Simulation summary

HISS gives SrAuSi (P63/mmc) a theoretical energy gap of 0.00 eV.
PBEsol gives ScAlO3 (R3c) a total (electronic + ionic) dielectric constant of 15.5.
MACE-MPA-0 (machine-learned potential) gives tetragonal CuHfSc₂ (P4/mmm) (uniaxially strained by +1% along [001], zero transverse strain) a lowest q = 0 optical phonon frequency ν_opt (minus sign if imaginary) of 94.65 cm-1.
HSE06 gives monoclinic AlB₃N₄ (Pm) (-0.5% [001] uniaxial strain) a theoretical minimum vertical band gap of 4.959 eV.
r²SCAN+SOC predicts that tetragonal Pt₅SbSn (P4/mmm) has a D(E) averaged from about 0.2 eV below to about 0.2 eV above E_F of 0.416 states/eV per atom.
HSE06 predicts that chalcopyrite CuBSe2 (I-42d) (+3% uniaxial strain along [110]) has a theoretical minimum vertical band gap of 2.284 eV.
PBEsol gives hexagonal AlNNb₂ (P6₃/mmc) a lowest q = 0 optical phonon frequency ν_opt (minus sign if imaginary) of 85.67 cm-1, an e-ph resistivity at 300 K (I ∥ ab) of 34.38 μΩ·cm, a ρ_ph(300 K) along c of 36.51 μΩ·cm, a λ_ep of 0.315 and an electron mean free path at 300 K of 7.413 nm.
PBEsol gives Rb3SbF6 (R3) a total (electronic + ionic) dielectric constant of 8.0.